First-principles data

- the reaction HCOOH* → CHOH* + O* on Mo(110) precovered with 5.3 I per nm², 1.12 nm² cell: RPBE//rev-vdW-DF2 (remark: any barrier to entering the layer is left out) energy of the transition state relative to the gas-phase reactant 0.50 eV
- wet-etch step in which aqueous HF2⁻ breaks the Si-O bond of SiH(OSiH3)2-OSiH3 (a cluster representing HSQ), 1 M etchant, 3 more waters treated explicitly, associative channel: ωB97M-V/C-PCM//B3LYP-D4 (remark: this method missed its lab check) Gibbs energy barrier at 25 °C (largest rise from the reactants or any minimum reached first) 60.2 kJ/mol, log10 of the Eyring rate per bond in s⁻¹ (25 °C, 1 mol/L of etchant) 2.2
- hydroxylated α-cristobalite SiO2(101) (single silanols, 4.9 OH/nm²), band of the O-H stretch of hydrogen-bonded OH bonded to Si (the higher in wavenumber of 2 such; one mode per cell) at the reacting site after the step Hf-O-H* + ZnEt2 → Hf-O-ZnEt* + C2H6 (earlier: HfCl4 binds at O-H and loses Cl as HCl, then H2O replaces the grafted group's Cl with OH, releasing HCl (three times)), in-plane cell area of 1.6 nm²: r2SCAN+rVV10 (remark: such values missed their lab check in r2SCAN+rVV10; the product may have lower forms; rough for a hydrogen-bonded group) anharmonic wavenumber (Morse estimate) 3256 cm-1
- bare Ru(0001) slab, Cl atom (in Cl4Ta; bonded to Ta, and to Ru of the surface; one of 3 alike) of the adsorbed product of the step TaCl5 → TaCl4* + Cl*, coverage = 0.99/nm2: RPBE ΔSCF on r2SCAN+rVV10 geometries (remark: not checked against measurements; the product may have lower forms) core-level Cl 2p3/2 binding-energy shift (relative to Cl bonded to Ta in gaseous TaCl5, a mean over 5 such atoms, after adding the adsorbate-free surface's work function) -2.14 eV
- w-aluminum nitride, nearest-neighbor Si_Al–N_i pair, charge +1, spin 1/2, about Cs symmetry, nucleus: N with 1 N at 1.35 Å and 3 Al at 1.88 to 1.96 Å, 1.35 Å from the atom with the most spin: PBEsol on HSE06 geometries isotropic ¹⁴N hyperfine coupling a 4.56 MHz, axial ¹⁴N hyperfine coupling b (A∥ = a + 2b) 16.7 MHz, quadrupole coupling eQVzz/h of ¹⁴N -4.13 MHz, net spin on the atom (in its Voronoi cell) 0.306 electrons
- C interstitial near the nitrided SiO2/4H-SiC interface on the polar (0001) and (000-1) faces, 5.4 Å into the 4H-SiC from interface 2, the C face, (000-1), of 4H-SiC against nitrided SiO2, bonded to 1 C + 2 Si at charge +2, bonded to 4 Si at charge -2: HSE06 (remark: one site in one model; this method missed its lab check) isotropic C-13 hyperfine coupling of the atom with the most spin (charge state 0) 18.0 MHz
- monoclinic zirconium dioxide (space group P21/c), nearest-neighbor Ta_Zr–H_i pair, charge -1, spin 1/2, about C1 symmetry, nucleus: Zr with 7 O at 2.07 to 2.26 Å, 3.53 Å from the atom with the most spin: PBEsol on HSE06 geometries (remark: hardly checked against measurements for such a metal; the isotropic part lacks core polarization) axial ⁹¹Zr hyperfine coupling b (A∥ = a + 2b) -0.68 MHz
- amorphous InGaZnO_x (In/Ga/Zn molar ratio 1/4/1), Ga atom (bonded to 5 O; 3.31 Å from the defect) at interstitial H (charge -1; as a hydroxyl; nearest metals Zn at 2.7 Å, In at 2.7 Å, In at 3.1 Å, Zn at 3.2 Å and Ga at 3.3 Å): HSE06 on r2SCAN geometries (remark: such values missed their lab check; a learned potential made the glass; metals trap two of the electrons, and in HSE06 such forms are almost never as stable as charge +1) quadrupole coupling C_Q of ⁷¹Ga 9.9 MHz
- reaction Mo(N(CH3)2)2* → Mo(N(CH3)2)* + N(CH3)2* on Mo/Si-terminated tetragonal MoSi2(110): rev-vdW-DF2 (remark: this method missed its lab check) activation barrier from the adsorbed reactant 1.54 eV
- CF2 adsorbed on Ge(100)-(2×1), with one SH and one H on each dimer, and every SH on the same side of the row, coverage 0.78 per nm², intact: RPBE-D3//r2SCAN+rVV10 (remark: not checked against measurements; at best metastable, as a reacted form is lower in r2SCAN+rVV10) adsorption energy (negative if bound) -0.17 eV
- unsupported 6-cation-layer (010) slab cleaved from ferroelectric o-HfO2 (Pca21), polar c axis, coverage of 1 NH3 per 26 Å² on each face: PBEsol on r2SCAN+rVV10 geometries (remark: not checked against measurements; the bare film is only metastable) energy change from the bare film (per NH3 taken up, negative if favorable) -1.591 eV
- single Sc atom on freestanding 1H-MoSe2 monolayer with two adjacent Se column vacancies (four Se atoms missing): rev-vdW-DF2 on r2SCAN+rVV10 geometries (remark: not checked against measurements; a trap on the path costs more to leave; assumes that the spin changes freely; leaving the opening costs more) barrier to pass through the sheet from where it lands 0.73 eV